| crystal | symmetry | system | method | remark | E_f,eff (low T, stoichiometric composition) [eV] |
|---|---|---|---|---|---|
| ZrSi (zirconium monosilicide) | Cmcm | one excess Zr atom, occupying a Si site after displacing its Si atom | RPBE + dilute-defect thermodynamics | not checked against measurements; may not be converged with the cell's size | 7.71 |